Computed values

Compound; Space group; Case; Theory; Zero-frequency electronic refractive index (directional average)
magnesium metavanadate; C2/m, No. 12; (001)-plane biaxial strain: -1.6%; DFT-r2SCAN; 1.981